Computed values

We ran HSE06 (partly with r2SCAN force constants) + T-matrix and Boltzmann transport on the point defect H_O in β-gallia (threefold-coordinated O site with two tetrahedral Ga neighbors, +1 charge state, free-carrier scattering neglected, directionally averaged) (remark: the same calculation in r2SCAN missed its lab check on dopants that give free carriers; the defect's scattering is probably a little low) and found that its defect concentration giving ΔκL/κL,0 = −10% at 300 K is 1.3e+20 per cm³. We ran scalar-relativistic r2SCAN on an isolated pair of neutral C and La atoms (lowest electronic state found) and found that its E(next) − E(lowest) for the electron configurations found at R = 0.15 Å is 0.91 eV, its E(next) − E(lowest) for the electron configurations found at R = 0.2 Å is 0.96 eV, its E(next) − E(lowest) for the electron configurations found at R = 0.25 Å is 0.56 eV, its E(next) − E(lowest) for the electron configurations found at R = 0.4 Å is 0.38 eV, its E(next) − E(lowest) for the electron configurations found at R = 0.45 Å is 0.54 eV and its E(next) − E(lowest) for the electron configurations found at R = 0.5 Å is 0.87 eV. When wurtzite GaN with Mg on 12.5% of the cation sites and compensating vacancies on 4.17% of the N sites (0 GPa, one Ga42Mg6N46 quasirandom supercell, lowest of the unconstrained ferroelectric switching paths found, 48 formula units) is calculated with HSE06 on r2SCAN+rVV10 geometries (remark: not checked against measurements), the barrier height for polarization switching is 85.9 meV per formula unit. When the gas-phase dissociation GeH(vinyl) → GeH + C2H3 is calculated with CCSD(T)//ωB97X-D3(BJ) (remark: not checked against measurements), the D_0 is 3.16 eV. When the reaction Si-H + CH3OH → Si-OCH3 + H2 of one molecule with one Si-H bond in hydrogenated amorphous silicon nitride (SiN:H) with 20% H (modelled as Si44N62H26) (at one 1.47 Å bond picked for a low transition state, with the attacked Si bonded to 1 H and 3 N, and the leaving H to 1 Si) is calculated with rev-vdW-DF2 on r2SCAN+rVV10 geometries (remark: not checked against measurements; the glass is a bond-switching model), the relative energy ΔE of the reactant complex (free gas + empty glass = 0) is -0.93 eV. We ran RPBE on r2SCAN geometries on Cu_W substitutional defect in amorphous WN (average over sites) (remark: not checked against measurements; a learned potential made the glass; some hops differ from the host atom's; only 2 sites gave a value; sites were chosen for an easy hop of the host's atom) and found that its vacancy binding energy, Eb, with a neighbouring W vacancy (positive if attractive) is -0.13 eV. When the gas-phase reaction Ti(OEt)4 → TiH(OEt)3 + MeCHO is calculated with transition-state theory on ωB97M-V//PBE0-D3(BJ) (remark: not checked against measurements; the saddle lies below the separated products), the log10 k_uni (s⁻¹) in the high-pressure limit at 200 °C is -9.5, the log10 k_uni (s⁻¹) in the high-pressure limit at 300 °C is -5.5 and the log10 k_uni (s⁻¹) in the high-pressure limit at 400 °C is -2.6. When an ordered monolayer of the aminosilane C15H35NSi (O-H* + R-SiMe2(NMe2) → O-SiMe2R* + HNMe2, R = undecyl) on (0001)-oriented α-Al2O3 with a hydroxylated surface (15.3 bridging OH sites/nm²) is calculated with BEEF-vdW on rev-vdW-DF2 geometries (remark: not checked against measurements; a small difference, which magnifies errors), the reaction energy ΔEr per molecule inserted into the monolayer (from 2.04 to 2.56 molecules/nm², negative if downhill) is -0.9 eV and the reaction energy ΔEr per molecule inserted into the monolayer (from 2.56 to 3.41 molecules/nm², negative if downhill) is 4.2 eV. We ran optB88-vdW on rev-vdW-DF2 geometries on an ordered monolayer of the silanetriol C12H25F3O3Si (O-H* + R-Si(OH)3 → O-Si(OH)2R* + H2O, R = 12,12,12-trifluorododecyl) on α-cristobalite SiO2(101) with 4.9 single silanols per nm² (4.9 molecules per nm², 2 per cell) (remark: this kind of calculation missed its lab check; such changes were mostly too negative; the silanes aren't cross-linked) and found that its ΔΦ (vacuum level shift, no band bending) is 2.10 eV. We ran r2SCAN ΔSCF on r2SCAN+rVV10 geometries on a C atom (bonded to 2 H, C and Al, and to Co of the surface) of intact adsorbed AlEt3 on CoSi2(111) without adsorbates, its outer trilayer consisting of one Co plane between two Si planes (adsorbate coverage of 0.91 per nm²) (remark: its lab check passed, but had no case like this; at best metastable, as a reacted form is lower) and found that its BE(C 1s) relative to the Fermi edge with single-line experimental calibration is 283.92 eV. When the transition state in the aqueous cleavage of the Ge-H bond of Ge(SiH3)2(OH)-H (a cluster model of SiGe) by water (3 further explicit waters, in pure water, direct path with no adduct; at this point: Ge-O forms, Ge-H breaks and 2 H transfers) is calculated with B3LYP-D4/C-PCM, the Ge–H(leaving group) distance is 2.192 Å, the magnitude of the imaginary frequency ν‡ is 1355 cm^-1, the length of the forming Ge–O bond is 1.923 Å and the forming bond–leaving group bond angle is 82 °. When Al self-diffusion along the Σ11 (113)[1-10] symmetric tilt grain boundary in fcc Al is calculated with r2SCAN (remark: this method missed its lab check; may depend on the cell's width), the aluminum self-interstitial migration barrier, [1-10] direction is 0.11 eV.